Relaxed structures from a DFT study of these cases:
- atomic P on the Si-terminated C49-TiSi2(021) surface; axes a < c < b, 1.2 P atoms/nm²
- subsurface interstitial P under the Si-terminated C49-TiSi2(021) surface; axes a < c < b, 1.2 P atoms/nm²
- inward diffusion of P at the Si-terminated C49-TiSi2(021) surface; axes a < c < b, 1.2 P atoms/nm²
- outward diffusion of P at the Si-terminated C49-TiSi2(021) surface; axes a < c < b, 1.2 P atoms/nm²
- the transition state for diffusion of P into the Si-terminated C49-TiSi2(021) surface; axes a < c < b, 1.2 P atoms/nm²

They can include metastable forms, forms that only their symmetry keeps from distorting, and reference structures, such as a clean host or a free molecule. Many lattices were held, and may come from another functional. Learned potentials proposed many of the starting structures, and made any amorphous part.

A slab (1 P, 48 Si and 24 Ti atoms), relaxed in rev-vdW-DF2 with the first 24 atoms held:
73
Lattice="9.3262 0 0 -3.2944 8.7249 0 0 0 25.3" pbc="T T F"
Si 5.663 0.383 5.5
Si 7.674 3.291 5.5
Si 0.358 6.2 5.5
Si 3.088 2.163 5.871
Si 5.099 5.072 5.871
Si -2.217 7.98 5.871
Ti 8.273 0.728 6.526
Ti 0.958 3.636 6.526
Ti 2.968 6.545 6.526
Ti 5.544 2.615 6.798
Ti -1.771 5.523 6.798
Ti 0.239 8.431 6.798
Si 1.403 1.179 7.454
Si 3.414 4.087 7.454
Si 5.425 6.996 7.454
Si 6.144 0.051 7.824
Si 8.154 2.959 7.824
Si 0.839 5.868 7.824
Si 4.296 1.328 8.66
Si 6.307 4.237 8.66
Si -1.009 7.145 8.66
Si 9.037 0.2 9.031
Si 1.721 3.109 9.031
Si 3.732 6.017 9.031
Ti 6.916 1.667 9.7
Ti -0.399 4.575 9.705
Ti 1.61 7.482 9.705
Ti 2.175 0.645 10.009
Ti 4.185 3.555 10.01
Ti 6.196 6.462 10.009
Si 0.051 2.118 10.627
Si 2.06 5.023 10.634
Si 4.068 7.929 10.627
Si 4.774 0.996 10.985
Si 6.787 3.907 10.985
Si -0.527 6.811 10.989
Si 2.955 2.256 11.882
Si 4.966 5.162 11.885
Si -2.348 8.07 11.876
Si 7.676 1.14 12.209
Si 0.355 4.057 12.223
Si 2.362 6.959 12.223
Ti 5.55 2.611 12.842
Ti -1.769 5.52 12.848
Ti 0.243 8.43 12.847
Ti 0.815 1.584 13.14
Ti 4.839 7.403 13.14
Ti 2.816 4.499 13.155
Si 6.003 0.153 13.785
Si 8.008 3.052 13.784
Si 0.68 5.978 13.83
Si 3.5 1.873 14.225
Si 5.521 4.784 14.232
Si -1.814 7.703 14.23
Si 8.958 0.255 15.016
Si 1.646 3.148 15.004
Si 3.668 6.071 15.002
Si 6.289 2.098 15.437
Si -1.059 4.971 15.443
Si 1.005 7.954 15.443
Ti 4.141 3.581 16.033
Ti 2.129 0.663 16.076
Ti 6.164 6.502 16.075
Ti -0.543 2.534 16.225
Ti 1.508 5.404 16.249
Ti 3.467 8.335 16.225
Si -0.52 6.802 16.932
Si 4.724 1.09 17.016
Si 6.675 3.915 17.018
Si 1.822 3.018 17.328
Si 3.849 5.953 17.328
Si 9.034 0.201 17.375
P -1.909 7.785 18.309

A slab (1 P, 48 Si and 24 Ti atoms), relaxed in rev-vdW-DF2 with the first 24 atoms held:
73
Lattice="9.3262 0 0 -3.2944 8.7249 0 0 0 25.3" pbc="T T F"
Si 5.663 0.383 5.5
Si 7.674 3.291 5.5
Si 0.358 6.2 5.5
Si 3.088 2.163 5.871
Si 5.099 5.072 5.871
Si -2.217 7.98 5.871
Ti 8.273 0.728 6.526
Ti 0.958 3.636 6.526
Ti 2.968 6.545 6.526
Ti 5.544 2.615 6.798
Ti -1.771 5.523 6.798
Ti 0.239 8.431 6.798
Si 1.403 1.179 7.454
Si 3.414 4.087 7.454
Si 5.425 6.996 7.454
Si 6.144 0.051 7.824
Si 8.154 2.959 7.824
Si 0.839 5.868 7.824
Si 4.296 1.328 8.66
Si 6.307 4.237 8.66
Si -1.009 7.145 8.66
Si 9.037 0.2 9.031
Si 1.721 3.109 9.031
Si 3.732 6.017 9.031
Ti 6.915 1.667 9.702
Ti -0.399 4.577 9.7
Ti 1.609 7.481 9.7
Ti 2.173 0.647 10.009
Ti 4.187 3.553 10.003
Ti 6.194 6.463 10.009
Si 0.049 2.118 10.633
Si 2.062 5.022 10.632
Si 4.068 7.931 10.633
Si 4.776 0.99 10.984
Si 6.793 3.907 10.984
Si -0.528 6.812 10.988
Si 2.962 2.256 11.876
Si 4.968 5.157 11.876
Si -2.353 8.074 11.872
Si 7.671 1.144 12.222
Si 0.357 4.057 12.228
Si 2.362 6.958 12.228
Ti 5.554 2.608 12.83
Ti -1.766 5.522 12.844
Ti 0.242 8.426 12.844
Ti 0.818 1.599 13.139
Ti 2.827 4.493 13.14
Ti 4.825 7.395 13.139
Si 5.989 0.158 13.803
Si 7.999 3.066 13.803
Si 0.694 5.968 13.827
Si 3.501 1.89 14.221
Si 5.5 4.782 14.221
Si -1.818 7.704 14.207
Si 8.939 0.268 14.975
Si 1.639 3.182 15.016
Si 3.634 6.068 15.016
Si 6.268 2.114 15.473
Si -1.038 5.02 15.476
Si 0.969 7.922 15.476
Ti 2.126 0.672 16.006
Ti 6.154 6.498 16.006
Ti 4.139 3.586 16.072
Ti -0.565 2.519 16.232
Ti 3.475 8.364 16.231
Ti 1.466 5.433 16.306
Si 4.687 1.05 17.031
Si 6.705 3.969 17.031
Si -0.621 6.877 17.033
Si 9.151 0.12 17.293
Si 1.698 2.928 17.37
Si 3.892 6.103 17.369
P 3.12 4.29 18.386

A slab (1 P, 48 Si and 24 Ti atoms), relaxed in rev-vdW-DF2 with the first 24 atoms held:
73
Lattice="9.3262 0 0 -3.2944 8.7249 0 0 0 25.3" pbc="T T F"
Si 5.663 0.383 5.5
Si 7.674 3.291 5.5
Si 0.358 6.2 5.5
Si 3.088 2.163 5.871
Si 5.099 5.072 5.871
Si -2.217 7.98 5.871
Ti 8.273 0.728 6.526
Ti 0.958 3.636 6.526
Ti 2.968 6.545 6.526
Ti 5.544 2.615 6.798
Ti -1.771 5.523 6.798
Ti 0.239 8.431 6.798
Si 1.403 1.179 7.454
Si 3.414 4.087 7.454
Si 5.425 6.996 7.454
Si 6.144 0.051 7.824
Si 8.154 2.959 7.824
Si 0.839 5.868 7.824
Si 4.296 1.328 8.66
Si 6.307 4.237 8.66
Si -1.009 7.145 8.66
Si 9.037 0.2 9.031
Si 1.721 3.109 9.031
Si 3.732 6.017 9.031
Ti 6.909 1.668 9.692
Ti -0.398 4.584 9.696
Ti 1.603 7.481 9.709
Ti 2.173 0.647 10.006
Ti 4.193 3.556 10.008
Ti 6.194 6.46 10.011
Si 0.04 2.129 10.622
Si 2.059 5.022 10.635
Si 4.058 7.932 10.637
Si 4.777 0.985 10.988
Si 6.81 3.914 10.995
Si -0.528 6.806 11.003
Si 2.958 2.266 11.854
Si 4.959 5.175 11.868
Si -2.365 8.072 11.852
Si 7.677 1.145 12.189
Si 0.357 4.07 12.221
Si 2.345 6.932 12.239
Ti 5.564 2.619 12.817
Ti -1.761 5.501 12.894
Ti 0.244 8.431 12.87
Ti 0.82 1.597 13.092
Ti 2.834 4.493 13.148
Ti 4.824 7.412 13.157
Si 5.991 0.131 13.779
Si 8.08 3.048 13.885
Si 0.666 5.952 13.892
Si 3.447 1.948 14.186
Si 5.453 4.828 14.209
Si -1.867 7.755 14.179
Si 8.919 0.449 14.99
Si 1.514 3.155 15.009
Si 3.616 6.083 15.056
Si 6.192 2.102 15.206
Si 1.023 7.935 15.531
Si -1.177 4.879 15.627
Ti 2.141 0.663 15.972
Ti 4.138 3.585 16.048
Ti 6.141 6.613 15.973
Ti 3.531 8.343 16.246
Ti 1.447 5.399 16.337
Si -0.703 6.938 16.939
Si 4.802 1.152 17.03
Si -0.203 0.575 17.288
Si 1.822 2.817 17.333
Ti 7.123 2.558 17.381
Si 3.91 5.983 17.428
P -0.192 3.923 17.606
Si 5.917 4.727 17.707

A slab (1 P, 48 Si and 24 Ti atoms), relaxed in rev-vdW-DF2 with the first 24 atoms held:
73
Lattice="9.3262 0 0 -3.2944 8.7249 0 0 0 25.3" pbc="T T F"
Si 5.663 0.383 5.5
Si 7.674 3.291 5.5
Si 0.358 6.2 5.5
Si 3.088 2.163 5.871
Si 5.099 5.072 5.871
Si -2.217 7.98 5.871
Ti 8.273 0.728 6.526
Ti 0.958 3.636 6.526
Ti 2.968 6.545 6.526
Ti 5.544 2.615 6.798
Ti -1.771 5.523 6.798
Ti 0.239 8.431 6.798
Si 1.403 1.179 7.454
Si 3.414 4.087 7.454
Si 5.425 6.996 7.454
Si 6.144 0.051 7.824
Si 8.154 2.959 7.824
Si 0.839 5.868 7.824
Si 4.296 1.328 8.66
Si 6.307 4.237 8.66
Si -1.009 7.145 8.66
Si 9.037 0.2 9.031
Si 1.721 3.109 9.031
Si 3.732 6.017 9.031
Ti 6.908 1.672 9.705
Ti -0.405 4.574 9.697
Ti 1.609 7.488 9.697
Ti 2.173 0.641 10.009
Ti 4.189 3.551 10.003
Ti 6.2 6.465 10.009
Si 0.043 2.113 10.63
Si 2.057 5.025 10.618
Si 4.07 7.938 10.63
Si 4.775 1.001 10.996
Si 6.782 3.904 10.996
Si -0.522 6.808 10.985
Si 2.937 2.271 11.845
Si 4.944 5.175 11.845
Si -2.34 8.065 11.887
Si 7.678 1.139 12.219
Si 0.37 4.065 12.212
Si 2.359 6.943 12.212
Ti -1.754 5.521 12.844
Ti 0.247 8.415 12.844
Ti 5.546 2.613 12.924
Ti 0.793 1.591 13.132
Ti 2.804 4.509 13.11
Ti 4.824 7.421 13.132
Si 5.986 0.089 13.795
Si 8.063 3.093 13.795
Si 0.7 5.963 13.835
Si 3.343 1.855 14.16
Si 5.477 4.942 14.16
Si -1.767 7.669 14.239
Si 9.003 0.223 15.017
Si 1.65 3.187 15.055
Si 3.633 6.055 15.055
Si 6.635 1.86 15.367
P 4.825 3.112 15.458
Si -1.024 5 15.528
Si 0.992 7.916 15.528
Ti 2.136 0.643 16.066
Ti 6.185 6.5 16.066
Ti -0.471 2.494 16.233
Ti 3.532 8.284 16.233
Ti 1.5 5.41 16.309
Si 4.805 1.064 17.062
Si 6.733 3.854 17.062
Si -0.594 6.858 17.076
Si 9.178 0.102 17.361
Si 1.719 2.966 17.437
Si 3.864 6.068 17.437
Ti 4.149 3.579 17.657

A slab (1 P, 48 Si and 24 Ti atoms), relaxed in rev-vdW-DF2 with the first 24 atoms held:
73
Lattice="9.3262 0 0 -3.2944 8.7249 0 0 0 25.3" pbc="T T F"
Si 5.663 0.383 5.5
Si 7.674 3.291 5.5
Si 0.358 6.2 5.5
Si 3.088 2.163 5.871
Si 5.099 5.072 5.871
Si -2.217 7.98 5.871
Ti 8.273 0.728 6.526
Ti 0.958 3.636 6.526
Ti 2.968 6.545 6.526
Ti 5.544 2.615 6.798
Ti -1.771 5.523 6.798
Ti 0.239 8.431 6.798
Si 1.403 1.179 7.454
Si 3.414 4.087 7.454
Si 5.425 6.996 7.454
Si 6.144 0.051 7.824
Si 8.154 2.959 7.824
Si 0.839 5.868 7.824
Si 4.296 1.328 8.66
Si 6.307 4.237 8.66
Si -1.009 7.145 8.66
Si 9.037 0.2 9.031
Si 1.721 3.109 9.031
Si 3.732 6.017 9.031
Ti 6.912 1.667 9.714
Ti -0.402 4.576 9.704
Ti 1.609 7.486 9.713
Ti 2.169 0.635 9.986
Ti 4.193 3.563 9.987
Ti 6.197 6.462 10.013
Si 0.051 2.134 10.63
Si 2.043 5.015 10.629
Si 4.071 7.931 10.641
Si 4.766 1.004 10.987
Si 6.795 3.899 11.001
Si -0.521 6.808 11
Si 2.877 2.309 11.741
Si 4.968 5.148 11.875
Si -2.335 8.076 11.875
Si 7.683 1.165 12.235
Si 2.351 6.941 12.232
Si 0.31 4.084 12.298
Ti 5.52 2.6 12.835
Ti 0.243 8.458 12.831
Ti -1.768 5.522 12.871
Ti 0.804 1.605 13.132
Ti 2.805 4.498 13.133
Ti 4.861 7.386 13.154
Si 6.091 0.085 13.742
Si 7.92 2.997 13.913
Si 0.723 6.075 13.912
Si 3.245 2.053 14.017
Si 5.493 4.753 14.212
Si -1.777 7.726 14.213
Si 8.936 0.311 15.007
Si 3.594 6.074 15.007
Si 1.533 3.24 15.075
P 4.81 0.99 15.386
Si -0.962 4.967 15.435
Ti 2.237 0.707 15.964
Ti 4.151 3.476 15.964
Ti 6.142 6.502 15.956
Ti -0.54 2.487 16.365
Ti 1.505 5.448 16.364
Ti 3.575 8.277 16.362
Si 6.624 4.208 16.971
Si -0.871 6.855 16.982
Si 1.005 8.162 17.146
Si 6.07 1.994 17.165
Si -0.024 0.064 17.32
Si 3.954 5.82 17.319
Si 1.917 2.977 17.434
Si 3.807 1.665 18.293

A slab (1 P, 48 Si and 24 Ti atoms), relaxed in rev-vdW-DF2 with the first 24 atoms held:
73
Lattice="9.3262 0 0 -3.2944 8.7249 0 0 0 25.3" pbc="T T F"
Si 5.663 0.383 5.5
Si 7.674 3.291 5.5
Si 0.358 6.2 5.5
Si 3.088 2.163 5.871
Si 5.099 5.072 5.871
Si -2.217 7.98 5.871
Ti 8.273 0.728 6.526
Ti 0.958 3.636 6.526
Ti 2.968 6.545 6.526
Ti 5.544 2.615 6.798
Ti -1.771 5.523 6.798
Ti 0.239 8.431 6.798
Si 1.403 1.179 7.454
Si 3.414 4.087 7.454
Si 5.425 6.996 7.454
Si 6.144 0.051 7.824
Si 8.154 2.959 7.824
Si 0.839 5.868 7.824
Si 4.296 1.328 8.66
Si 6.307 4.237 8.66
Si -1.009 7.145 8.66
Si 9.037 0.2 9.031
Si 1.721 3.109 9.031
Si 3.732 6.017 9.031
Ti 6.915 1.667 9.712
Ti -0.399 4.577 9.705
Ti 1.609 7.482 9.714
Ti 2.173 0.65 10.014
Ti 4.183 3.555 10.015
Ti 6.191 6.463 10.01
Si 0.048 2.114 10.625
Si 2.06 5.026 10.63
Si 4.063 7.934 10.627
Si 4.766 0.994 10.992
Si 6.784 3.91 10.985
Si -0.534 6.821 10.991
Si 2.946 2.262 11.876
Si 4.958 5.177 11.873
Si -2.376 8.082 11.853
Si 7.68 1.143 12.205
Si 0.369 4.037 12.192
Si 2.368 6.963 12.215
Ti 5.542 2.62 12.836
Ti -1.753 5.514 12.854
Ti 0.234 8.427 12.876
Ti 0.808 1.586 13.157
Ti 2.825 4.502 13.164
Ti 4.823 7.411 13.164
Si 6.004 0.161 13.804
Si 8.021 3.057 13.806
Si 0.69 5.939 13.775
Si 3.464 1.941 14.228
Si 5.494 4.811 14.212
Si -1.897 7.718 14.182
Si 1.601 3.194 15.034
Si 8.901 0.273 15.051
Si 3.664 6.085 15.051
Si 6.289 2.114 15.273
P 1.012 7.887 15.274
Si -0.975 4.981 15.393
Ti 2.121 0.639 15.985
Ti 4.15 3.628 16.044
Ti 6.157 6.502 16.054
Ti 1.476 5.504 16.25
Ti -0.568 2.506 16.286
Ti 3.386 8.361 16.273
Si 6.717 4.151 17.033
Si -0.792 6.77 17.059
Si 1.868 3 17.334
Si 9.186 0.093 17.372
Si 3.869 5.943 17.386
Si 0.926 8.473 17.493
Si 5.888 1.965 17.57

A slab (1 P, 48 Si and 24 Ti atoms), relaxed in rev-vdW-DF2 with the first 24 atoms held:
73
Lattice="9.3262 0 0 -3.2944 8.7249 0 0 0 25.3" pbc="T T F"
Si 5.663 0.383 5.5
Si 7.674 3.291 5.5
Si 0.358 6.2 5.5
Si 3.088 2.163 5.871
Si 5.099 5.072 5.871
Si -2.217 7.98 5.871
Ti 8.273 0.728 6.526
Ti 0.958 3.636 6.526
Ti 2.968 6.545 6.526
Ti 5.544 2.615 6.798
Ti -1.771 5.523 6.798
Ti 0.239 8.431 6.798
Si 1.403 1.179 7.454
Si 3.414 4.087 7.454
Si 5.425 6.996 7.454
Si 6.144 0.051 7.824
Si 8.154 2.959 7.824
Si 0.839 5.868 7.824
Si 4.296 1.328 8.66
Si 6.307 4.237 8.66
Si -1.009 7.145 8.66
Si 9.037 0.2 9.031
Si 1.721 3.109 9.031
Si 3.732 6.017 9.031
Ti 6.913 1.666 9.716
Ti -0.404 4.577 9.708
Ti 1.61 7.486 9.716
Ti 2.168 0.634 9.992
Ti 4.194 3.564 9.991
Ti 6.198 6.461 10.018
Si 0.053 2.135 10.626
Si 2.043 5.013 10.626
Si 4.07 7.932 10.644
Si 4.757 1.01 10.969
Si 6.787 3.9 11.001
Si -0.524 6.815 11.001
Si 2.889 2.301 11.755
Si 4.969 5.158 11.885
Si -2.343 8.07 11.885
Si 7.695 1.164 12.22
Si 2.356 6.931 12.22
Si 0.314 4.081 12.3
Ti 5.531 2.564 12.837
Ti 0.282 8.462 12.838
Ti -1.764 5.517 12.867
Ti 0.811 1.597 13.132
Ti 2.814 4.494 13.132
Ti 4.825 7.41 13.164
P 6.068 0.103 13.727
Si 7.931 3.002 13.907
Si 0.719 6.062 13.907
Si 3.248 2.054 14.041
Si 5.515 4.726 14.214
Si -1.746 7.712 14.215
Si 8.979 0.299 15.022
Si 3.619 6.036 15.022
Si 1.534 3.238 15.071
Si 4.788 0.986 15.384
Si -0.96 4.961 15.432
Ti 2.188 0.69 15.99
Ti 4.149 3.526 15.991
Ti 6.148 6.495 15.96
Ti 3.559 8.285 16.263
Ti -0.533 2.488 16.361
Ti 1.504 5.437 16.36
Si 6.665 4.229 17.009
Si -0.875 6.815 17.004
Si 6.104 2.011 17.072
Si 1.003 8.121 17.076
Si 9.261 0.05 17.338
Si 3.951 5.859 17.338
Si 1.907 2.979 17.432
Si 3.828 1.653 18.162

A slab (1 P, 48 Si and 24 Ti atoms), relaxed in rev-vdW-DF2 with the first 24 atoms held:
73
Lattice="9.3262 0 0 -3.2944 8.7249 0 0 0 25.3" pbc="T T F"
Si 5.663 0.383 5.5
Si 7.674 3.291 5.5
Si 0.358 6.2 5.5
Si 3.088 2.163 5.871
Si 5.099 5.072 5.871
Si -2.217 7.98 5.871
Ti 8.273 0.728 6.526
Ti 0.958 3.636 6.526
Ti 2.968 6.545 6.526
Ti 5.544 2.615 6.798
Ti -1.771 5.523 6.798
Ti 0.239 8.431 6.798
Si 1.403 1.179 7.454
Si 3.414 4.087 7.454
Si 5.425 6.996 7.454
Si 6.144 0.051 7.824
Si 8.154 2.959 7.824
Si 0.839 5.868 7.824
Si 4.296 1.328 8.66
Si 6.307 4.237 8.66
Si -1.009 7.145 8.66
Si 9.037 0.2 9.031
Si 1.721 3.109 9.031
Si 3.732 6.017 9.031
Ti 6.912 1.673 9.664
Ti -0.391 4.58 9.706
Ti 1.593 7.471 9.689
Ti 2.181 0.66 10.047
Ti 4.212 3.571 9.987
Ti 6.202 6.469 10.04
Si 2.067 5.022 10.636
Si 4.04 7.849 10.57
Si 0.074 2.141 10.67
Si 4.722 1.01 10.961
Si 6.82 3.908 11.004
Si -0.478 6.787 10.997
Si 3.079 2.349 11.886
Si 4.993 5.118 11.891
Si 7.063 1.001 12.011
Si -2.231 7.999 12.012
Si 0.349 4.118 12.249
Si 2.268 6.967 12.229
Ti 5.571 2.661 12.921
Ti -1.761 5.555 12.898
Ti 0.217 8.467 12.896
P 8.875 0.576 13.002
Ti 2.836 4.549 13.197
Ti 4.651 7.233 13.177
Ti 1.182 1.962 13.328
Si 8.078 3.13 13.889
Si 0.704 6.002 13.921
Si 5.885 0.124 13.951
Si 3.609 1.947 14.343
Si 5.516 4.821 14.283
Si -1.534 7.566 14.491
Si 9.13 0.185 15.186
Si 1.811 3.303 15.247
Si 3.661 6.045 15.153
Si 6.399 2.113 15.525
Si -0.976 5.023 15.575
Si 0.986 7.956 15.66
Ti 2.183 0.765 16.138
Ti 6.174 6.492 16.116
Ti 4.261 3.628 16.185
Ti -0.431 2.551 16.343
Ti 3.544 8.362 16.315
Ti 1.496 5.513 16.409
Si 4.774 1.126 17.126
Si 6.776 3.961 17.12
Si -0.658 6.902 17.172
Si 9.189 0.167 17.503
Si 1.916 3.1 17.541
Si 3.895 5.995 17.468

A slab (1 P, 48 Si and 24 Ti atoms), relaxed in rev-vdW-DF2 with the first 24 atoms held:
73
Lattice="9.3262 0 0 -3.2944 8.7249 0 0 0 25.3" pbc="T T F"
Si 5.663 0.383 5.5
Si 7.674 3.291 5.5
Si 0.358 6.2 5.5
Si 3.088 2.163 5.871
Si 5.099 5.072 5.871
Si -2.217 7.98 5.871
Ti 8.273 0.728 6.526
Ti 0.958 3.636 6.526
Ti 2.968 6.545 6.526
Ti 5.544 2.615 6.798
Ti -1.771 5.523 6.798
Ti 0.239 8.431 6.798
Si 1.403 1.179 7.454
Si 3.414 4.087 7.454
Si 5.425 6.996 7.454
Si 6.144 0.051 7.824
Si 8.154 2.959 7.824
Si 0.839 5.868 7.824
Si 4.296 1.328 8.66
Si 6.307 4.237 8.66
Si -1.009 7.145 8.66
Si 9.037 0.2 9.031
Si 1.721 3.109 9.031
Si 3.732 6.017 9.031
Ti 6.913 1.667 9.741
Ti 4.282 3.489 9.785
Ti -0.411 4.568 9.755
Ti 1.612 7.495 9.754
Ti 2.155 0.628 10.01
Ti 6.204 6.485 10.011
Si 1.881 5.146 10.612
Si 0.032 2.13 10.701
Si 4.05 7.94 10.701
Si 4.769 0.977 11.031
Si 6.8 3.914 11.031
Si -0.583 6.849 11.038
P 3.482 4.032 11.764
Si 2.81 1.984 12.035
Si 5.162 5.386 12.032
Si -2.408 8.11 11.952
Si 7.599 1.191 12.295
Si 0.261 4.082 12.37
Si 2.303 7.033 12.369
Ti 5.469 2.662 12.944
Ti -1.828 5.56 12.954
Ti 0.182 8.465 12.956
Ti 0.684 1.616 13.291
Ti 4.759 7.507 13.29
Ti 2.564 4.671 13.654
Si 5.918 0.224 13.947
Si 7.908 3.104 13.947
Si 0.526 6.08 13.968
Si -1.907 7.761 14.337
Si 3.454 1.865 14.455
Si 5.502 4.829 14.454
Si 8.873 0.309 15.171
Si 1.53 3.105 15.245
Si 3.663 6.191 15.245
Si 6.184 2.167 15.629
Si -1.119 5.041 15.645
Si 0.915 7.985 15.647
Ti 2.025 0.696 16.214
Ti 4.038 3.651 16.211
Ti 6.092 6.578 16.214
Ti -0.666 2.557 16.422
Ti 1.413 5.464 16.38
Ti 3.401 8.438 16.422
Si 4.594 1.141 17.199
Si 6.585 4.02 17.198
Si -0.67 6.904 17.172
Si 9.06 0.179 17.496
Si 1.721 3.06 17.554
Si 3.772 6.027 17.554

A slab (1 P, 48 Si and 24 Ti atoms), relaxed in rev-vdW-DF2 with the first 24 atoms held:
73
Lattice="9.3262 0 0 -3.2944 8.7249 0 0 0 25.3" pbc="T T F"
Si 5.663 0.383 5.5
Si 7.674 3.291 5.5
Si 0.358 6.2 5.5
Si 3.088 2.163 5.871
Si 5.099 5.072 5.871
Si -2.217 7.98 5.871
Ti 8.273 0.728 6.526
Ti 0.958 3.636 6.526
Ti 2.968 6.545 6.526
Ti 5.544 2.615 6.798
Ti -1.771 5.523 6.798
Ti 0.239 8.431 6.798
Si 1.403 1.179 7.454
Si 3.414 4.087 7.454
Si 5.425 6.996 7.454
Si 6.144 0.051 7.824
Si 8.154 2.959 7.824
Si 0.839 5.868 7.824
Si 4.296 1.328 8.66
Si 6.307 4.237 8.66
Si -1.009 7.145 8.66
Si 9.037 0.2 9.031
Si 1.721 3.109 9.031
Si 3.732 6.017 9.031
Ti 6.913 1.669 9.705
Ti -0.4 4.575 9.713
Ti 1.607 7.486 9.709
Ti 2.178 0.648 9.998
Ti 4.189 3.558 10.014
Ti 6.191 6.454 10.005
Si 0.047 2.11 10.625
Si 2.059 5.023 10.631
Si 4.071 7.943 10.638
Si 4.77 0.996 10.994
Si 6.786 3.906 10.996
Si -0.539 6.821 10.969
Si -2.372 8.083 11.836
Si 2.941 2.263 11.857
Si 4.976 5.155 11.913
Si 7.684 1.196 12.246
Si 0.353 4.035 12.222
Si 2.358 6.947 12.217
Ti -1.73 5.532 12.834
Ti 0.243 8.407 12.847
Ti 5.536 2.603 12.856
Ti 0.814 1.577 13.132
Ti 2.789 4.499 13.145
Ti 4.842 7.413 13.148
Si 6.01 0.149 13.761
P 0.662 5.943 13.782
Si 8.028 3.135 13.902
Si 3.444 1.901 14.184
Si -1.925 7.722 14.181
Si 5.622 4.772 14.261
Si 8.923 0.279 15.047
Si 1.561 3.16 15.012
Si 3.685 6.044 14.985
Si 6.309 2.048 15.442
Si 1.077 8.044 15.44
Ti 2.145 0.687 16.035
Ti 4.13 3.568 15.999
Ti 1.461 5.441 16.122
Ti 6.051 6.504 16.083
Si -0.747 6.773 16.17
Ti 3.468 8.317 16.245
Ti -0.542 2.48 16.334
Si 6.569 4.002 16.827
Si 4.719 1.13 17.042
Si 1.868 3.029 17.332
Si 3.736 5.916 17.315
Si 9.073 0.089 17.439
Si -0.946 5.122 17.822
Si -1.612 7.67 18.222

A slab (1 P, 48 Si and 24 Ti atoms), relaxed in rev-vdW-DF2 with the first 24 atoms held:
73
Lattice="9.3262 0 0 -3.2944 8.7249 0 0 0 25.3" pbc="T T F"
Si 5.663 0.383 5.5
Si 7.674 3.291 5.5
Si 0.358 6.2 5.5
Si 3.088 2.163 5.871
Si 5.099 5.072 5.871
Si -2.217 7.98 5.871
Ti 8.273 0.728 6.526
Ti 0.958 3.636 6.526
Ti 2.968 6.545 6.526
Ti 5.544 2.615 6.798
Ti -1.771 5.523 6.798
Ti 0.239 8.431 6.798
Si 1.403 1.179 7.454
Si 3.414 4.087 7.454
Si 5.425 6.996 7.454
Si 6.144 0.051 7.824
Si 8.154 2.959 7.824
Si 0.839 5.868 7.824
Si 4.296 1.328 8.66
Si 6.307 4.237 8.66
Si -1.009 7.145 8.66
Si 9.037 0.2 9.031
Si 1.721 3.109 9.031
Si 3.732 6.017 9.031
Ti 6.913 1.67 9.705
Ti -0.403 4.575 9.7
Ti 1.609 7.484 9.705
Ti 2.175 0.646 10.007
Ti 4.184 3.557 10.009
Ti 6.194 6.463 10.008
Si 0.048 2.115 10.628
Si 2.053 5.024 10.634
Si 4.068 7.937 10.631
Si 4.777 1 10.985
Si 6.785 3.909 10.988
Si -0.53 6.811 10.984
Si 2.95 2.255 11.874
Si 4.962 5.173 11.871
Si -2.353 8.077 11.871
Si 7.673 1.15 12.213
Si 0.347 4.031 12.214
Si 2.372 6.965 12.22
Ti 5.546 2.619 12.847
Ti 0.239 8.432 12.832
Ti -1.761 5.524 12.852
Ti 0.806 1.585 13.146
Ti 2.823 4.492 13.135
Ti 4.83 7.418 13.146
Si 6.002 0.187 13.824
Si 7.971 3.049 13.841
Si 0.686 5.943 13.784
Si 3.487 1.901 14.224
Si 5.511 4.816 14.206
Si -1.823 7.719 14.213
Si 8.937 0.257 15.02
Si 1.622 3.173 15.016
Si 3.639 6.093 14.994
Si 0.995 7.89 15.282
Si -1.01 4.987 15.445
Si 6.246 2.084 15.511
Ti 2.135 0.696 16.044
Ti 4.14 3.63 16.02
Ti 6.17 6.495 16.047
Ti 1.484 5.431 16.222
Ti -0.555 2.51 16.259
Ti 3.455 8.296 16.274
Si 6.73 4.002 17.018
Si -0.612 6.927 17.037
Si 9.147 0.115 17.343
Si 3.856 5.919 17.318
Si 1.7 3.051 17.421
Si 1.056 8.68 17.532
P 3.649 2.113 17.949

A slab (1 P, 48 Si and 24 Ti atoms), relaxed in rev-vdW-DF2 with the first 24 atoms held:
73
Lattice="9.3262 0 0 -3.2944 8.7249 0 0 0 25.3" pbc="T T F"
Si 5.663 0.383 5.5
Si 7.674 3.291 5.5
Si 0.358 6.2 5.5
Si 3.088 2.163 5.871
Si 5.099 5.072 5.871
Si -2.217 7.98 5.871
Ti 8.273 0.728 6.526
Ti 0.958 3.636 6.526
Ti 2.968 6.545 6.526
Ti 5.544 2.615 6.798
Ti -1.771 5.523 6.798
Ti 0.239 8.431 6.798
Si 1.403 1.179 7.454
Si 3.414 4.087 7.454
Si 5.425 6.996 7.454
Si 6.144 0.051 7.824
Si 8.154 2.959 7.824
Si 0.839 5.868 7.824
Si 4.296 1.328 8.66
Si 6.307 4.237 8.66
Si -1.009 7.145 8.66
Si 9.037 0.2 9.031
Si 1.721 3.109 9.031
Si 3.732 6.017 9.031
Ti 6.916 1.665 9.708
Ti -0.399 4.575 9.708
Ti 1.61 7.483 9.714
Ti 2.174 0.646 10.013
Ti 4.184 3.556 10.011
Ti 6.194 6.463 10.011
Si 0.051 2.114 10.623
Si 2.059 5.029 10.63
Si 4.065 7.931 10.63
Si 4.769 0.996 10.992
Si 6.782 3.908 10.982
Si -0.531 6.82 10.992
Si 2.943 2.266 11.866
Si 4.953 5.172 11.874
Si -2.364 8.079 11.866
Si 7.689 1.143 12.198
Si 0.363 4.036 12.198
Si 2.367 6.96 12.222
Ti 5.552 2.606 12.841
Ti -1.761 5.519 12.841
Ti 0.235 8.434 12.885
Ti 0.814 1.586 13.167
Ti 2.815 4.501 13.158
Ti 4.826 7.41 13.157
Si 6.026 0.181 13.798
Si 8.016 3.055 13.798
Si 0.676 5.932 13.798
Si 3.457 1.951 14.206
Si 5.502 4.793 14.201
Si -1.888 7.71 14.206
Si 8.915 0.265 15.044
Si 1.617 3.199 15.044
Si 3.654 6.07 15.057
P 1.048 7.872 15.22
Si 6.315 2.095 15.387
Si -1.013 4.985 15.387
Ti 2.19 0.635 16.04
Ti 4.152 3.629 16.025
Ti 6.114 6.467 16.025
Ti -0.533 2.517 16.268
Ti 1.45 5.514 16.265
Ti 3.396 8.329 16.265
Si 6.705 3.961 17.025
Si 4.913 1.548 17.276
Si -0.996 6.489 17.276
Si 9.17 0.094 17.354
Si 1.868 3.021 17.354
Si 3.884 5.912 17.405
Si 0.867 7.997 17.491
